{"compound": "barium strontium bismuth oxide (BaSr₃Bi₄O₁₂)", "space_group": "P1, no. 1", "method": "r2SCAN+SOC", "remark": "The undoped crystal's own electrons and holes change the coefficient by 10 μV/K or more up to 10¹⁸ per cm³ at 600 K and up to 10¹⁹ at 900 K, and the second set's often at heavier doping and lower temperature too. Those values, of which some even have their sign reversed, hang on the gap, and on giving electrons and holes the same relaxation time. r2SCAN usually makes a gap too narrow. HSE06 gives these bands a gap of 0.96 eV", "undoped Seebeck coefficient with scattering by density of states (300 K) [μV/K]": -893, "undoped Seebeck coefficient with scattering by density of states (600 K) [μV/K]": -450, "undoped Seebeck coefficient with scattering by density of states (900 K) [μV/K]": -302}
{"compound": "neodymium iron gallium sulfide (Nd₃FeGaS₇)", "space_group": "P6₃, no. 173", "system": "at 300 K", "method": "r²SCAN", "frequency below which heat is carried in 100 nm grains (50%) [cm-1]": 40, "frequency below which heat is carried in 100 nm grains (90%) [cm-1]": 138}